Simulation summary

LaY2N3 (C2/m)
functional: r2SCAN
DOS effective mass md* of the conduction band: 0.53 m_e
conduction-band effective DOS at 300 K: 9.7e+18 cm^-3
CB1–CB2 separation: 1.23 eV
mh*: 0.61 m_e
effective hole mass for density of states calculations: 1.6 m_e
VB effective density of states at 300 K: 5.1e+19 cm^-3